{"compound": "rutile SnO2", "space_group": "P42/mnm", "system": "N on the O site, charge 0, spin 1/2, about C2v symmetry, nucleus: Sn with 6 O at 2.04 to 2.07 Å, 4.7 Å from the atom with the most spin", "method": "r²SCAN on HSE06 geometries", "net spin on the atom (in its Voronoi cell) [electrons]": -0.001}
{"compound": "α-quartz SiO2", "space_group": "P3221", "system": "Y on the Si site, charge +1, spin 1, about C1 symmetry, nucleus: Y with 7 O at 1.99 to 2.74 Å, part of the defect, 3.24 Å from the atom with the most spin", "method": "PBEsol on HSE06 geometries", "remark": "a lower, rearranged state exists", "net spin on the atom (in its Voronoi cell) [electrons]": -0.009}
{"compound": "α-Al2O3", "space_group": "R-3c", "system": "Zn on Al's site, charge 0, spin 1/2, about C1 symmetry, nucleus: Al with 6 O at 1.85 to 1.96 Å, 1.89 Å from the atom with the most spin", "method": "r²SCAN on HSE06 geometries", "net spin on the atom (in its Voronoi cell) [electrons]": -0.003}
{"compound": "zinc-blende GaAs", "space_group": "F-43m", "system": "H interstitial, charge 0, spin 1/2, about C3v symmetry, nucleus: Ga with 4 As at 2.44 to 2.46 Å, 5.86 Å from the atom with the most spin, mean of 3 alike", "method": "DD-PBE0 on HSE06 geometries", "remark": "this charge is never the stable one", "net spin on the atom (in its Voronoi cell) [electrons]": 0.014}
{"compound": "diamond cubic Si", "space_group": "Fd-3m", "system": "Tc on Si's site, charge 0, spin 1/2, about D2d symmetry, nucleus: Tc with 4 Si at 2.37 Å, part of the defect and with the most spin", "method": "DD-PBE0 on HSE06 geometries", "net spin on the atom (in its Voronoi cell) [electrons]": 0.861}
{"compound": "zircon-type HfSiO4", "system": "missing Si atom, charge -3, spin 1/2, about Cs symmetry, nucleus: Hf with 8 O at 1.97 to 2.42 Å, 2.13 Å from the atom with the most spin", "method": "PBEsol on HSE06 geometries", "remark": "this charge is never the stable one", "net spin on the atom (in its Voronoi cell) [electrons]": -0.006}
{"compound": "β-Si3N4", "system": "missing Si atom, charge -3, spin 1/2, about Cs symmetry, nucleus: Si with 4 N at 1.65 to 1.78 Å, part of the defect, 1.65 Å from the atom with the most spin", "method": "DD-PBE0 on HSE06 geometries", "net spin on the atom (in its Voronoi cell) [electrons]": 0.006}
{"compound": "4H-SiC", "system": "pair made of Ge on the Si site and a missing C atom, 4H polytype, charge +1, spin 1/2, on the hexagonal site of Si and the quasi-cubic site of C, about Cs symmetry, nucleus: Si with 4 C at 1.87 to 1.88 Å, 3.07 Å from the atom with the most spin", "method": "DD-PBE0 on HSE06 geometries", "net spin on the atom (in its Voronoi cell) [electrons]": 0.007}
{"compound": "ZrHfO4", "space_group": "Pc", "system": "F on the O site, polar orthorhombic phase, Hf and Zr in alternate (001) planes, charge 0, spin 1/2, on the O site with 1 Hf and 2 Zr at a mean 2.11 Å, about C1 symmetry, nucleus: F with 2 Zr at 2.20 to 2.30 Å, 1 Hf at 2.23 Å and 1 O at 2.47 Å, part of the defect, 2.2 Å from the atom with the most spin", "method": "hybrid DFT (HSE06)", "net spin on the atom (in its Voronoi cell) [electrons]": 0.018, "net p spin on the atom (in its PAW sphere) [electrons]": 0.001}
{"compound": "ZnGaInO4", "space_group": "P2/m", "system": "pair made of Hf on the In site and an O self-interstitial, Ga and Zn ordered in rows, charge 0, spin 1/2, on the In site with 6 O at a mean 2.19 Å, about Cs symmetry, nucleus: Hf with 7 O at 2.08 to 2.19 Å, part of the defect, 2.08 Å from the atom with the most spin", "method": "PBEsol on HSE06 geometries", "remark": "this charge is never the stable one", "net spin on the atom (in its Voronoi cell) [electrons]": -0.014}
{"compound": "zinc-blende SiGe", "system": "Cu interstitial, an ordered alloy, charge 0, spin 1/2, about Td symmetry, nucleus: Ge with 4 Si at 2.40 to 2.43 Å and 1 Cu at 2.80 Å, 2.8 Å from the atom with the most spin, mean of 6 alike", "method": "PBEsol on HSE06 geometries", "remark": "probably depends on the cell's size", "net spin on the atom (in its Voronoi cell) [electrons]": 0.010}
{"compound": "monoclinic HfO2", "system": "pair made of La on the Hf site and a missing O atom, charge -2, spin 1/2, on the O site with 3 Hf at a mean 2.08 Å, about C1 symmetry, nucleus: La with 7 O at 2.25 to 3.15 Å, part of the defect, 3.49 Å from the atom with the most spin", "method": "DD-PBE0 on HSE06 geometries", "net spin on the atom (in its Voronoi cell) [electrons]": 0.028}
{"compound": "wurtzite GaN", "system": "pair made of F on the N site and a missing Ga atom, charge +1, spin 1, about Cs symmetry, nucleus: F with 3 Ga at 2.08 to 2.11 Å, part of the defect, 3.6 Å from the atom with the most spin", "method": "hybrid DFT (HSE06)", "remark": "the ground state is unsure", "net spin on the atom (in its Voronoi cell) [electrons]": 0.000, "net p spin on the atom (in its PAW sphere) [electrons]": 0.001}
{"compound": "c-In2O3", "system": "pair made of N on the O site and Si on the In site, charge +1, spin 1/2, on the In site with 6 O at a mean 2.19 Å, about C1 symmetry, nucleus: Si with 4 O at 1.68 to 1.69 Å, part of the defect, 2.82 Å from the atom with the most spin", "method": "hybrid DFT (HSE06)", "remark": "this charge is never the stable one", "net spin on the atom (in its Voronoi cell) [electrons]": -0.001, "net s spin on the atom (in its PAW sphere) [electrons]": -0.001, "net p spin on the atom (in its PAW sphere) [electrons]": -0.002, "net d spin on the atom (in its PAW sphere) [electrons]": -0.001}
{"compound": "bixbyite Y2O3", "system": "missing Y atom, charge +2, spin 3/2, on the Y site with 6 O at a mean 2.28 Å, about C2 symmetry, nucleus: Y with 6 O at 2.20 to 2.40 Å, 2.4 Å from the atom with the most spin, mean of 2 alike", "method": "hybrid DFT (HSE06)", "remark": "the state is in doubt; the ground state is unsure", "net spin on the atom (in its Voronoi cell) [electrons]": -0.004, "net s spin on the atom (in its PAW sphere) [electrons]": -0.001, "net p spin on the atom (in its PAW sphere) [electrons]": -0.001, "net d spin on the atom (in its PAW sphere) [electrons]": -0.005, "net f spin on the atom (in its PAW sphere) [electrons]": 0.001}
{"compound": "monoclinic ZrO2", "space_group": "P21/c", "system": "interstitial C, charge +3, spin 1/2, about C1 symmetry, nucleus: Zr with 7 O at 2.03 to 2.25 Å and 1 C at 2.65 Å, 2.65 Å from the atom with the most spin", "method": "r²SCAN on HSE06 geometries", "remark": "this charge is never the stable one", "net spin on the atom (in its Voronoi cell) [electrons]": 0.009}
{"compound": "sinoite (Si2N2O)", "system": "Al on the Si site, charge +1, spin 1, about C1 symmetry, nucleus: Si with 1 O at 1.60 Å and 3 N at 1.70 to 1.77 Å, 1.77 Å from the atom with the most spin", "method": "r²SCAN on HSE06 geometries", "net spin on the atom (in its Voronoi cell) [electrons]": -0.006}
{"compound": "tetragonal TiSrO3", "system": "pair made of a missing Sr atom and a H interstitial, charge 0, spin 1/2, about C1 symmetry, nucleus: O with 2 Ti at 1.88 to 1.98 Å and 3 Sr at 2.70 to 2.78 Å, 2.76 Å from the atom with the most spin", "method": "r²SCAN on HSE06 geometries", "remark": "this charge is never the stable one; some of the distortion may be the host's own", "net spin on the atom (in its Voronoi cell) [electrons]": 0.056}